Simulation summary

formula; symmetry; system; functional; calculated band-gap energy [eV]; measured
Mn3AlTe6; Pm; -; PBEsol; 0.00; -
rock-salt yttrium(III) nitride; -; -1% isotropic strain within the (111) plane; LDA; 0.00; unstrained YN (Fm-3m): band gap = 1.5 eV
beta-krypton(II) fluoride; P42/mnm; -; r2SCAN+D3(BJ); 3.17; -
Tl2MnSnTe4; I-42m; under biaxial strain of +2% in the (001) plane, other dimensions fixed; evGW0@r2SCAN; 1.31; -
Zr3Hf2S7Se3; P3m1; -; HSE06+D3(BJ); 0.80; -
Ti3TaNb2GeSi2; Ima2; -; r2SCAN; 0.00; -
LuScNb2Si2; Ima2; -; HSE03; 0.00; -
AlSiO3; P-31m; -; HSE06; 6.84; -
Ir8Ni; I4/mmm; uniaxial [100] strain of +1.5%, laterally clamped; HSE06; 0.00; -
Ba2Sr2SiGe; P-4m2; -; r2SCAN; 0.31; -
InScAl2N4; I-4m2; on the lattice of YScAl2N4; M11; 8.04; -
Fe3Al2Ge; P-3m1; -; PBEsol+DMFT; 0.00; -